1. N_O close to the interface of the a-SiO<sub>2</sub>/a-InGaZnO<sub>4</sub> heterostructure, model no. 2, 3.5 Å from interface 1 on the amorphous InGaZnO<sub>4</sub> side: hybrid DFT (HSE06) (remark: one site in one model; shallow levels aren't counted) stable charge with the Fermi level at the VBM of amorphous InGaZnO4 1 e, stable charge with the Fermi level at the CBM of amorphous InGaZnO4 -1 e
2. O vacancy with 2 of its neighboring O swapped for 2 N, near the a-Al<sub>2</sub>O<sub>3</sub>/a-InGaZnO<sub>4</sub> interface, 5.1 Å from interface 1 on the amorphous Al<sub>2</sub>O<sub>3</sub> side: TASK (remark: one site in one model; shallow levels aren't counted; the defect moves or rebonds away from this site; includes a wider rearrangement of the stack) stable charge with the Fermi level at the VBM of amorphous InGaZnO4 3 e, stable charge with the Fermi level at the CBM of amorphous InGaZnO4 0.00 e